Within optB88-vdW//rev-vdW-DF2, the reaction 2 Ni(CH2CHCH2)Cp(g) + SiCl4(g) + 8/5 H2(g) → Ni2Si(s) + 16/5 CpH(g) + 4 HCl(g) (remark: this method missed its lab check, putting depositions too far uphill) is found to have an electronic energy change of the reaction, ΔE of 1.19 eV, a reaction free energy ΔG(T = 200 °C, pi = 1 bar for each gas) of -0.79 eV, a reaction free energy ΔG(T = 300 °C, pi = 1 bar for each gas) of -1.17 eV and a reaction free energy ΔG(T = 400 °C, pi = 1 bar for each gas) of -1.55 eV.